Calculated properties

| Compound | Space group | System | Theory | Remark | Result |
|---|---|---|---|---|---|
| rhombohedral As2Te2S | R-3m | interstitial Al (Al_i) | a hydrogen-like model (on r²SCAN+rVV10's band mass) | a hydrogen-like estimate | donor level below the CBM 0.00 eV |
| β-Ga2O3 | C2/m | Fe on Ga's site | r²SCAN, against HSE06's band edges | - | donor level below the CBM 2.82 eV; acceptor ionization energy 3.99 eV; min(ET − EV, EC − ET) for the deepest defect level 1.36 eV |
| rock-salt zinc(II) oxide | - | interstitial Mg (Mg_i) | a hydrogen-like model (on r²SCAN's band mass) | a hydrogen-like estimate | donor level below the CBM 0.01 eV; min(ET − EV, EC − ET) for the deepest defect level 0.02 eV |
| triclinic TeSe | P1 | interstitial Ga (Ga_i) | a hydrogen-like model (on r²SCAN+rVV10's band mass) | a hydrogen-like estimate | donor level below the CBM 0.00 eV |
| monoclinic Sc2Se2S | C2/m | interstitial Ag (Ag_i) | a hydrogen-like model (on r²SCAN's band mass) | a hydrogen-like estimate | donor level below the CBM 0.01 eV; min(ET − EV, EC − ET) for the deepest defect level 0.01 eV |
| monoclinic ordered CuIn0.5Ga0.5TeSe | C2 | interstitial Ca (Ca_i) | r²SCAN+rVV10, against HSE06's band edges | - | donor level below the CBM 0.28 eV; min(ET − EV, EC − ET) for the deepest defect level 0.28 eV |
| calcium-ferrite-type CaGa2O4 | Pnma | Na atom occupying a Ca lattice site (Na_Ca) | r²SCAN, against HSE06's band edges | - | donor level below the CBM 3.95 eV; acceptor ionization energy 1.14 eV; min(ET − EV, EC − ET) for the deepest defect level 1.14 eV |
| orthorhombic Ba5Sc6O14 | Cmc2_1 | Mg atom occupying a Sc lattice site (Mg_Sc) | r²SCAN, against HSE06's band edges | - | donor level below the CBM 3.87 eV |
| stannite Cu2HgSnSe4 | I-42m | interstitial Na | a hydrogen-like model (on r²SCAN's band mass) | a hydrogen-like estimate | donor level below the CBM 0.01 eV; min(ET − EV, EC − ET) for the deepest defect level 0.01 eV |
| 4H-SiC | P63mc | Co on Si's site | r²SCAN, against HSE06's band edges | - | donor level below the CBM 1.82 eV; acceptor ionization energy 1.73 eV; min(ET − EV, EC − ET) for the deepest defect level 1.42 eV |
| HgCd2Se3 | Cc | Li on Cd's site | r²SCAN+rVV10, against HSE06's band edges | - | donor level below the CBM 0.88 eV; acceptor ionization energy 0.05 eV; min(ET − EV, EC − ET) for the deepest defect level 0.05 eV |
| tetragonal ordered Mg0.5Hg0.5SiP2 | I-4 | interstitial Au (Au_i) | r²SCAN, against HSE06's band edges | - | donor level below the CBM 0.18 eV; acceptor ionization energy 2.02 eV; min(ET − EV, EC − ET) for the deepest defect level 0.18 eV |
| In4GeS4 | Pa-3 | interstitial Ga | a hydrogen-like model (on r²SCAN's band mass) | a hydrogen-like estimate | donor level below the CBM 0.02 eV |